Calculated properties

## ordered Hf0.5Zr0.5O2 (space group P2_1), (10-1) facet, terminated by 2 O over O, from the bulk band edges
HSE06 hybrid DFT results
IP: 6.94 eV

## CoCu2Ba2O2S2 (space group I4/mmm), (101) facet, terminated by a half-occupied layer of O over Ba, from the bulk band edges
HSE06 hybrid DFT results
IP: 3.70 eV

## YLuO3 (space group C2), (110) facet, terminated by YO3 over Lu3O3, from the bulk band edges
r2SCAN meta-GGA results
IP: 5.18 eV

## Pt2Ta (space group Cmcm), (001) facet, terminated by Pt2Ta over Pt2Ta
r2SCAN meta-GGA results
directionally averaged tensile surface stress: 3.3 N/m